First-principles data

* SiO2(101) (α-cristobalite) terminated by 2.4 OH and 2.4 trimethylsilyloxy groups per nm², band of the symmetric C-H stretch of CH3 bonded to Si (3 modes per cell) at the reacting site before the step O-H* + HfCl4 → O-HfCl3* + HCl, simulation cell of 1.6 nm²: DFT (PBEsol) (remark: not checked against measurements; one of several forms of this termination) infrared intensity I_⊥ (per cell, field perpendicular to the surface plane) 4.3 km/mol
* silicon (100)-(2×1) surface with one NH2 group and one hydrogen atom per dimer and the groups lined up on one side of the row, band of the scissor of NH2 bonded to Hf and Si (one mode per cell) at the reacting site after the step N-H* + Hf(NEtMe)4 → N-Hf(NEtMe)3* + HNEtMe, simulation cell of 1.2 nm²: DFT (PBEsol) (remark: not checked against measurements; the product may have lower forms) infrared intensity I_⊥ (per cell, field perpendicular to the surface plane) 2.0 km/mol